Relaxed structures from a DFT study of these cases, among others:
- the reaction HF(g) → HF(surface, split or whole) on fluorinated α-Al2O3(0001), with 15.3 bridging F per nm², after adsorbing 0.7 HF per nm²
- the removal of one surface atom as AlF3(g) on fluorinated α-Al2O3(0001), with 15.3 bridging F per nm², after adsorbing 0.7 HF per nm²
- the reaction HF(g) → HF(surface, split or whole) on fluorinated α-Al2O3(0001), with 15.3 bridging F per nm², after adsorbing 1.5 HF per nm²
- the removal of one surface atom as AlF3(g) on fluorinated α-Al2O3(0001), with 15.3 bridging F per nm², after adsorbing 1.5 HF per nm²
- the removal of one surface atom as H2O(g) on fluorinated α-Al2O3(0001), with 15.3 bridging F per nm², after adsorbing 1.5 HF per nm²
- the reaction HF(g) → HF(surface, split or whole) on fluorinated α-Al2O3(0001), with 15.3 bridging F per nm², after adsorbing 2.9 HF per nm²
- the removal of one surface atom as AlF3(g) on fluorinated α-Al2O3(0001), with 15.3 bridging F per nm², after adsorbing 2.9 HF per nm²
- the removal of one surface atom as H2O(g) on fluorinated α-Al2O3(0001), with 15.3 bridging F per nm², after adsorbing 2.9 HF per nm²

They can include metastable forms and reference structures, such as a clean host or a free molecule. Learned potentials proposed many of the starting structures, and made any amorphous part.

The surface at one coverage (Al42F48H6O42), relaxed in r2SCAN+rVV10 with the first 28 atoms held:
138
Lattice="12.5758 0 0 -6.2879 10.891 0 0 0 26" pbc="T T F"
F 10.91 0.639 2
F 1.387 1.123 2.001
F 3.873 1.349 2.001
F 6.419 2.195 2.001
F 9.472 2.679 2
F -0.618 2.905 2
F 1.928 3.751 2
F 4.981 4.235 2
F 7.466 4.461 2
F -2.563 5.307 2
F 0.489 5.791 2
F 2.975 6.017 2
F 5.521 6.863 2
F -4.002 7.347 2
F -1.516 7.573 2
F 1.03 8.419 2.001
F 4.082 8.903 2
F 6.568 9.129 2
F -3.462 9.975 2
F -0.409 10.459 2
F 2.077 10.684 2
Al 5.391 1.038 2.824
Al 0.899 2.593 2.824
Al 8.984 4.149 2.824
Al 4.492 5.705 2.824
Al 0.001 7.261 2.824
Al -4.491 8.817 2.824
Al 3.594 10.373 2.824
Al 2.696 0.512 3.144
Al 5.389 8.293 3.147
Al 10.782 2.084 3.162
Al 6.291 3.636 3.158
Al 1.794 5.184 3.16
Al -2.698 6.735 3.151
Al 0.903 9.849 3.152
O 1.405 6.797 4.032
O 6.962 7.865 4.042
O 4.271 0.08 4.07
O 6.772 0.549 4.077
O 9.605 0.923 4.075
O -0.194 1.609 4.07
O 2.308 2.104 4.065
O 5.119 2.476 4.072
O 7.877 3.174 4.074
O 10.4 3.659 4.084
O 0.613 4 4.09
O 3.376 4.738 4.07
O 5.881 5.219 4.075
O 8.697 5.578 4.051
O -1.112 6.318 4.057
O 4.213 7.146 4.063
O -3.096 8.338 4.068
O -0.272 8.708 4.066
O 2.485 9.414 4.071
O 4.975 9.889 4.069
O -4.759 10.258 4.072
Al 8.083 1.544 4.893
Al 3.618 3.12 4.893
Al 7.19 6.245 4.896
Al 2.705 7.775 4.882
Al -1.791 9.351 4.859
Al 6.287 10.863 4.867
Al -0.877 4.735 4.963
Al 5.392 1.027 5.44
Al 0.977 2.534 5.367
Al 8.966 4.127 5.413
Al 4.473 5.708 5.445
Al 0.053 7.225 5.398
Al -4.504 8.777 5.439
Al 3.584 10.372 5.435
O -2.276 5.071 6.135
O 0.248 5.625 6.132
F -0.58 3.043 6.206
O 2.946 6.332 6.247
O 5.772 6.69 6.249
H -2.247 7.211 6.198
O 8.221 7.179 6.188
O -1.523 7.879 6.215
O 1.297 8.264 6.232
O 6.542 9.452 6.244
O -0.719 10.258 6.247
O 8.346 0.106 6.255
O 11.166 0.492 6.27
O 1.125 0.937 6.255
O 3.873 1.659 6.255
O 6.686 2.036 6.261
O 9.202 2.505 6.279
O 2.171 3.56 6.258
O 4.686 4.069 6.253
O 7.489 4.759 6.274
O 3.801 8.74 6.252
O -3.208 9.769 6.298
H -2.062 5.181 7.071
Al 5.381 8.254 7.135
Al 2.719 0.51 7.163
Al 6.282 3.661 7.191
Al 1.622 5.152 7.176
Al 0.878 9.83 7.161
Al 10.734 2.081 7.264
Al 6.262 10.889 7.444
Al 8.05 1.542 7.492
Al 3.559 3.136 7.493
Al 7.339 6.242 7.455
Al 2.673 7.736 7.474
Al -1.854 9.242 7.514
F 7.022 0.369 8.314
F -0.488 1.455 8.313
F 2.575 1.924 8.326
F 5.08 2.847 8.336
F 7.573 3.003 8.344
F -1.897 3.523 8.321
F 3.02 4.584 8.31
F 6.213 5.118 8.302
F 1.599 6.618 8.304
F 4.199 7.47 8.327
F 6.717 7.692 8.316
F -0.301 8.962 8.289
F 2.189 9.216 8.312
F -2.302 10.749 8.338
F 9.558 1.232 8.365
F 0.541 4.281 8.358
F 5.301 9.711 8.355
F -4.805 10.572 8.358
F -1.373 5.985 8.526
F 8.67 5.934 8.575
F -2.772 8.194 8.613
Al -0.818 4.428 9.554
Al -2.639 6.672 9.67
H -4.91 9.8 9.977
H 6.457 8.855 10.151
F -2.339 5.064 10.418
F -0.491 3.118 10.515
F 0.153 5.673 10.542
F -1.33 7.414 10.616
O 7.273 9.147 10.592
H -0.424 6.557 10.655
F -3.902 7.26 10.749
H -4.63 8.267 10.667

The surface at one coverage (Al42F48H6O42), relaxed in r2SCAN+rVV10 with the first 28 atoms held:
138
Lattice="12.5758 0 0 -6.2879 10.891 0 0 0 26" pbc="T T F"
F 10.91 0.639 2
F 1.387 1.123 2.001
F 3.873 1.349 2.001
F 6.419 2.195 2.001
F 9.472 2.679 2
F -0.618 2.905 2
F 1.928 3.751 2
F 4.981 4.235 2
F 7.466 4.461 2
F -2.563 5.307 2
F 0.489 5.791 2
F 2.975 6.017 2
F 5.521 6.863 2
F -4.002 7.347 2
F -1.516 7.573 2
F 1.03 8.419 2.001
F 4.082 8.903 2
F 6.568 9.129 2
F -3.462 9.975 2
F -0.409 10.459 2
F 2.077 10.684 2
Al 5.391 1.038 2.824
Al 0.899 2.593 2.824
Al 8.984 4.149 2.824
Al 4.492 5.705 2.824
Al 0.001 7.261 2.824
Al -4.491 8.817 2.824
Al 3.594 10.373 2.824
Al 6.284 3.628 3.149
Al 0.905 9.854 3.144
Al 2.698 0.517 3.159
Al 10.786 2.074 3.152
Al 1.795 5.19 3.164
Al -2.689 6.751 3.157
Al 5.388 8.302 3.151
O -0.273 8.724 4.034
O 4.98 9.882 4.041
O 4.275 0.083 4.076
O 6.776 0.551 4.059
O 9.602 0.933 4.064
O -0.197 1.643 4.062
O 2.297 2.123 4.076
O 5.122 2.481 4.075
O 7.872 3.185 4.069
O 10.377 3.662 4.071
O 0.626 4.064 4.097
O 3.384 4.741 4.075
O 5.882 5.211 4.067
O 8.698 5.595 4.072
O -1.114 6.298 4.084
O 1.382 6.785 4.08
O 4.218 7.138 4.075
O 6.973 7.857 4.059
O -3.113 8.348 4.066
O 2.484 9.417 4.068
O -4.779 10.278 4.074
Al 12.535 0.004 4.904
Al 8.065 1.521 4.867
Al 3.614 3.119 4.899
Al 7.155 6.229 4.872
Al 2.699 7.787 4.892
Al -1.786 9.345 4.913
Al -0.907 4.677 4.956
Al 0.952 2.569 5.403
Al 8.951 4.151 5.363
Al -0.018 7.375 5.389
Al -4.498 8.88 5.4
Al 5.393 1.044 5.452
Al 4.49 5.712 5.451
Al 3.629 10.365 5.453
F -0.518 3.249 6.134
O 11.224 0.436 6.197
O 6.742 2.047 6.244
H 10.126 2.151 6.213
O 9.206 2.501 6.211
O -2.305 5.048 6.19
O 5.851 6.691 6.24
H -3.299 6.999 6.229
O 8.312 7.199 6.215
O -1.49 7.979 6.182
O 1.329 8.285 6.238
O 3.824 8.71 6.235
O 6.579 9.433 6.237
O 8.401 0.123 6.277
O 1.103 1 6.294
O 3.867 1.676 6.261
O 2.189 3.603 6.284
O 4.716 4.073 6.26
O 7.511 4.781 6.276
O 0.2 5.749 6.309
O 2.961 6.312 6.269
O -3.203 9.807 6.269
O -0.666 10.335 6.255
H -2.19 4.78 7.112
H -0.424 5.887 7.056
Al 2.685 0.486 7.213
Al 6.314 3.631 7.178
Al 1.785 5.158 7.246
Al 5.429 8.289 7.163
Al 0.889 9.864 7.176
Al 12.485 0.068 7.464
Al 8.166 1.536 7.512
Al 3.609 3.094 7.5
Al 7.307 6.209 7.532
Al 2.716 7.778 7.479
Al -1.826 9.206 7.479
F 7.093 0.412 8.332
F 5.143 2.799 8.32
F 7.662 3.031 8.299
F 6.211 5.071 8.321
F 1.672 6.63 8.333
F 4.239 7.442 8.3
F 6.761 7.691 8.293
F -0.269 9.004 8.305
F 2.224 9.243 8.316
F 5.243 9.719 8.296
F -4.833 10.578 8.301
F -2.288 10.728 8.313
F 2.602 1.937 8.357
F 0.577 4.361 8.393
F 3.106 4.551 8.359
F 9.59 1.319 8.528
F 8.725 5.905 8.542
F -1.269 6.12 8.599
F -2.775 8.184 8.562
F -0.466 1.308 8.696
F -1.897 3.599 8.657
Al 10.839 2.094 9.609
Al -0.664 4.738 9.674
Al -2.72 6.79 9.733
F -0.519 3.152 10.462
F -2.223 5.217 10.514
F 0.315 5.709 10.66
O -1.325 7.678 10.716
F -3.914 7.293 10.773
H -0.531 7.104 10.865
F 10.166 1.49 10.977
H -1.654 7.987 11.568

The surface at one coverage (Al42F50H8O42), relaxed in r2SCAN+rVV10 with the first 28 atoms held:
142
Lattice="12.5758 0 0 -6.2879 10.891 0 0 0 26" pbc="T T F"
F 10.91 0.639 2
F 1.387 1.123 2.001
F 3.873 1.349 2.001
F 6.419 2.195 2.001
F 9.472 2.679 2
F -0.618 2.905 2
F 1.928 3.751 2
F 4.981 4.235 2
F 7.466 4.461 2
F -2.563 5.307 2
F 0.489 5.791 2
F 2.975 6.017 2
F 5.521 6.863 2
F -4.002 7.347 2
F -1.516 7.573 2
F 1.03 8.419 2.001
F 4.082 8.903 2
F 6.568 9.129 2
F -3.462 9.975 2
F -0.409 10.459 2
F 2.077 10.684 2
Al 5.391 1.038 2.824
Al 0.899 2.593 2.824
Al 8.984 4.149 2.824
Al 4.492 5.705 2.824
Al 0.001 7.261 2.824
Al -4.491 8.817 2.824
Al 3.594 10.373 2.824
Al 2.696 0.51 3.143
Al 5.389 8.294 3.148
Al 10.782 2.082 3.16
Al 6.292 3.638 3.157
Al 1.794 5.186 3.158
Al -2.7 6.736 3.15
Al 0.902 9.849 3.153
O 8.695 5.576 4.047
O 1.404 6.794 4.036
O 6.962 7.864 4.04
O 4.271 0.083 4.073
O 6.772 0.549 4.078
O 9.606 0.923 4.076
O -0.193 1.61 4.069
O 2.31 2.107 4.062
O 5.12 2.475 4.073
O 7.876 3.172 4.074
O 10.4 3.658 4.083
O 0.615 4.001 4.091
O 3.375 4.738 4.068
O 5.88 5.219 4.075
O -1.11 6.317 4.059
O 4.211 7.145 4.062
O -3.095 8.338 4.065
O -0.273 8.707 4.066
O 2.484 9.414 4.071
O 4.974 9.89 4.071
O -4.758 10.26 4.072
Al 8.084 1.541 4.892
Al 3.619 3.122 4.88
Al 7.19 6.246 4.9
Al 2.704 7.778 4.884
Al -1.792 9.351 4.861
Al 6.288 10.862 4.878
Al -0.879 4.732 4.959
Al 5.391 1.026 5.445
Al 0.978 2.532 5.36
Al 8.959 4.129 5.408
Al 4.48 5.715 5.443
Al 0.049 7.222 5.401
Al -4.51 8.775 5.439
Al 3.59 10.367 5.439
O -2.279 5.064 6.125
O 0.244 5.617 6.144
F -0.577 3.045 6.205
O 4.69 4.07 6.248
O 2.944 6.323 6.246
O 5.772 6.696 6.248
H -2.266 7.229 6.191
O 8.228 7.176 6.181
O -1.527 7.88 6.219
O 1.293 8.258 6.235
O 6.544 9.456 6.239
O -0.717 10.26 6.247
O 8.35 0.106 6.258
O 11.172 0.498 6.272
O 1.124 0.949 6.251
O 3.864 1.659 6.267
O 6.687 2.037 6.264
O 9.203 2.506 6.276
O 2.172 3.558 6.261
O 7.489 4.764 6.274
O 3.796 8.732 6.251
O -3.203 9.763 6.288
H -2.09 5.226 7.056
Al 2.704 0.484 7.151
Al 10.738 2.072 7.239
Al 6.294 3.668 7.191
Al 1.645 5.156 7.153
Al 5.384 8.261 7.173
Al 0.877 9.828 7.162
Al 8.053 1.542 7.492
Al 3.581 3.143 7.472
Al 7.325 6.265 7.462
Al 2.675 7.735 7.477
Al -1.859 9.247 7.522
Al 6.272 10.871 7.469
F 7.028 0.37 8.317
F -0.477 1.472 8.32
F 5.085 2.848 8.335
F 7.581 3.003 8.346
F -1.868 3.53 8.311
F 3.02 4.572 8.311
F 6.213 5.116 8.3
F 1.594 6.601 8.296
F 4.189 7.452 8.326
F 6.721 7.707 8.301
F -0.305 8.964 8.292
F 2.18 9.21 8.314
F 5.255 9.726 8.322
F -4.785 10.599 8.329
F -2.294 10.771 8.321
F 9.569 1.25 8.365
F 2.58 1.947 8.36
F 0.559 4.233 8.383
F -1.383 6.028 8.495
F 8.673 5.941 8.561
F -2.772 8.209 8.633
Al -0.831 4.534 9.456
Al -2.696 6.716 9.676
H 1.945 1.679 9.892
F -2.322 5.053 10.363
F 0.148 5.66 10.489
O -0.653 3.149 10.649
H -0.47 6.627 10.622
F -1.288 7.407 10.603
F 1.481 1.631 10.707
H 0.129 2.562 10.723
F -3.833 7.098 10.884
H -1.046 3.348 11.539
H 8.92 6.288 12.114
F -1.79 3.894 12.847
H -2.438 4.604 12.799
F 9.11 5.724 12.88

The surface at one coverage (Al42F50H8O42), relaxed in r2SCAN+rVV10 with the first 28 atoms held:
142
Lattice="12.5758 0 0 -6.2879 10.891 0 0 0 26" pbc="T T F"
F 10.91 0.639 2
F 1.387 1.123 2.001
F 3.873 1.349 2.001
F 6.419 2.195 2.001
F 9.472 2.679 2
F -0.618 2.905 2
F 1.928 3.751 2
F 4.981 4.235 2
F 7.466 4.461 2
F -2.563 5.307 2
F 0.489 5.791 2
F 2.975 6.017 2
F 5.521 6.863 2
F -4.002 7.347 2
F -1.516 7.573 2
F 1.03 8.419 2.001
F 4.082 8.903 2
F 6.568 9.129 2
F -3.462 9.975 2
F -0.409 10.459 2
F 2.077 10.684 2
Al 5.391 1.038 2.824
Al 0.899 2.593 2.824
Al 8.984 4.149 2.824
Al 4.492 5.705 2.824
Al 0.001 7.261 2.824
Al -4.491 8.817 2.824
Al 3.594 10.373 2.824
Al 5.389 8.296 3.14
Al 0.904 9.845 3.149
Al 2.688 0.515 3.152
Al 10.787 2.086 3.161
Al 6.288 3.64 3.156
Al 1.792 5.184 3.158
Al -2.687 6.735 3.157
O 1.409 6.803 4.037
O 6.962 7.867 4.038
O 4.971 9.873 4.038
O 4.272 0.084 4.076
O 6.767 0.539 4.079
O 9.592 0.93 4.067
O -0.191 1.62 4.056
O 2.306 2.105 4.074
O 5.123 2.475 4.079
O 7.87 3.18 4.072
O 10.385 3.662 4.093
O 0.633 4.024 4.071
O 3.385 4.741 4.072
O 5.888 5.224 4.077
O 8.699 5.585 4.056
O -1.109 6.307 4.083
O 4.217 7.143 4.065
O -3.095 8.34 4.07
O -0.275 8.709 4.068
O 2.479 9.419 4.076
O -4.766 10.265 4.084
Al 8.062 1.536 4.866
Al 3.608 3.12 4.889
Al 7.189 6.264 4.889
Al 2.711 7.781 4.88
Al -1.795 9.353 4.855
Al 6.249 10.867 4.875
Al -0.846 4.695 5.027
Al 5.395 1.035 5.449
Al 0.945 2.56 5.382
Al 8.971 4.175 5.372
Al 4.486 5.709 5.441
Al 0.054 7.232 5.399
Al -4.513 8.796 5.447
Al 3.61 10.368 5.437
F -0.521 3.194 6.141
O 11.201 0.442 6.171
H 10.119 2.16 6.226
O 9.194 2.499 6.237
O -2.292 5.083 6.176
O 0.263 5.657 6.175
H -2.231 7.208 6.222
O 8.223 7.186 6.188
O -1.521 7.892 6.233
O 1.3 8.272 6.245
O 3.803 8.727 6.248
O 8.386 0.113 6.291
O 1.11 0.987 6.298
O 3.878 1.66 6.269
O 6.726 2.031 6.262
O 2.193 3.575 6.261
O 4.707 4.069 6.254
O 7.503 4.757 6.275
O 2.959 6.33 6.253
O 5.78 6.695 6.26
O 6.56 9.455 6.254
O -3.207 9.785 6.303
O -0.709 10.27 6.26
H -2.104 4.959 7.109
Al 1.678 5.173 7.144
Al 5.402 8.292 7.141
Al 2.686 0.523 7.167
Al 6.306 3.65 7.176
Al 0.891 9.839 7.17
Al 12.441 0.113 7.415
Al 7.314 6.257 7.44
Al 8.142 1.529 7.516
Al 3.585 3.134 7.487
Al 2.694 7.75 7.473
Al -1.846 9.279 7.501
F 7.052 0.388 8.324
F 2.588 1.946 8.346
F 5.112 2.84 8.334
F 7.633 3.014 8.324
F 3.046 4.582 8.316
F 6.233 5.105 8.306
F 1.632 6.619 8.321
F 4.215 7.486 8.332
F 6.73 7.705 8.326
F -0.307 8.988 8.311
F 2.192 9.217 8.329
F 5.269 9.753 8.333
F 0.582 4.322 8.431
F -4.86 10.597 8.351
F -2.329 10.759 8.352
F 9.514 1.265 8.627
F -0.474 1.425 8.561
F 8.655 5.938 8.594
F -2.762 8.228 8.639
F -1.894 3.526 8.655
F -1.399 6.049 8.66
Al -0.728 4.616 9.539
Al 10.807 1.947 9.694
Al -2.767 6.76 9.693
H -5.056 9.888 9.733
F -0.614 3.143 10.532
F -2.459 5.135 10.552
H -4.819 8.502 10.629
H 6.295 9.331 10.559
O -5.313 9.424 10.58
F 9.404 2.813 10.733
H 9.501 3.781 10.724
F 0.062 5.692 10.694
F -4.014 7.377 10.725
F 10.972 0.668 10.753
H -0.62 6.69 10.806
F -1.418 7.431 10.752
